DFT results

compound & functional & activation barrier from the separately adsorbed reactants [eV] \\
\hline
the reaction CH3C(O)2CHC(CH)O* + O* → CH3C(O)2CC(CH)O* + OH* on Ru(10-15) & RPBE//rev-vdW-DF2 & 1.94 \\